## orthorhombic La$_{2}$GaSe in Cmcm
r²SCAN+rVV10 results
electrons per atom (filled shells, La 5d): 2.1
band centre from the Fermi level (filled shells, La 5d): -2.20 eV
electrons per atom (filled shells, La 4f): 0.1
band centre from the Fermi level (filled shells, La 4f): -1.89 eV
electrons per atom (filled shells, Ga 4s): 1.1
band centre from the Fermi level (filled shells, Ga 4s): -5.66 eV

## monoclinic NaGeAsO$_{5}$ in C2/c
r2SCAN results
electron mass (normal to the ab plane): 0.37 m_e
electron mass (along b): 0.38 m_e
electron mass (along a): 0.44 m_e

## LaRh2B2 in Fddd
r2SCAN results
calculated band gap: 0.00 eV

## trigonal EuMgNi$_{2}$Ge$_{2}$ in P$\bar{3}$m1
r2SCAN results
net magnetic moment: 0.00 μB/atom

## monoclinic Sn$_{3}$B$_{4}$O$_{9}$ in P2$_{1}$/c
r2SCAN results
formation energy: -2.14 eV/atom

## orthorhombic Pd$_{6}$AuZn$_{5}$ in Immm
r2SCAN results
reflectance (450 nm): 52 %
reflectance (550 nm): 54 %
reflectance (633 nm): 62 %
reflectance (650 nm): 62 %

## LuRhO$_{3}$ perovskite
r2SCAN results
electron density of states mass: 5.0 m_e
effective density of conduction states at 300 K: 2.8e+20 per cm³
distance to the next conduction band: 0.00 eV
hole mass: 3.2 m_e
hole density of states mass: 6.3 m_e
effective density of valence states at 300 K: 4e+20 per cm³

## tetragonal CaMnSi in P4/nmm
r2SCAN results
elastic constant (C11): 132 GPa
elastic constant (C12): 9.4 GPa
elastic constant (C13): 37.9 GPa
elastic constant (C33): 91.3 GPa
elastic constant (C44): 47.6 GPa
elastic constant (C66): 49.6 GPa

## orthorhombic Zn(NH$_{3}$)$_{2}$Cl$_{2}$ in Ima2
r²SCAN+rVV10 shifted to the HSE06 gap results
onset of direct absorption at 1 per μm: 5.97 eV
calculated onset above band gap: 0.07 eV
onset of direct absorption at 10 per μm: 6.93 eV
direct absorption at 589 nm: 0.00 per μm
efficiency of an ideal solar cell 0.5 μm thick by direct absorption: 0.0 %

## DyPm2Li3Te6 in C2/m, #12
r²SCAN+rVV10 results
mean electron effective mass: 0.39 m_e

## monoclinic C$_{12}$H$_{16}$N$_{2}$O$_{4}$S in C2
r²SCAN+rVV10 results
electron density of states mass: 2.1 m_e
effective density of conduction states at 300 K: 7.5e+19 per cm³
distance to the next conduction band: 0.15 eV
hole mass: 21 m_e
hole density of states mass: 13 m_e
effective density of valence states at 300 K: 1.2e+21 per cm³

## Zr3MoAl8 in R3m
r2SCAN results
interband ε2 (0.5 eV): 80
interband ε2 (0.75 eV): 42
interband ε2 (1 eV): 33
interband ε2 (1.25 eV): 26
interband ε2 (1.5 eV): 23
interband ε2 (2 eV): 25

## monoclinic Y$_{2}$RuGe in P2$_{1}$/m
HSE06 results
calculated band gap: 0.00 eV

## Ba3Au2In9 in Immm
r2SCAN results
absorption of a small sphere in water (400 to 700 nm): 15 μm²/μm³
absorption of a small sphere in water (700 to 1350 nm): 4.6 μm²/μm³

## HfZr2Si2 in P4/mbm
r2SCAN results
absorption of a small sphere in water (400 to 700 nm): 14 μm²/μm³
absorption of a small sphere in water (700 to 1350 nm): 6.1 μm²/μm³

## monoclinic Na$_{3}$WF$_{7}$ in Cm
HSE06 results
calculated least direct gap: 3.78 eV